Q: What does r2SCAN+rVV10 give for LiPrO2 (space group P21/c)?
A: The vertical energy gap from the conduction band edge to the next band up is 1.22 eV, the smallest energy separation to the next band among states near the valence band maximum is 0.13 eV, the m_h* along the lightest direction is 0.83 m0, the effective hole mass m_h* along the direction of largest mass is 7.47 m0, the splitting between the spin-up and spin-down valence band maxima is 0.00 eV and the energy separation between the highest and second-highest valence bands at the VBM k-point is 0.42 eV.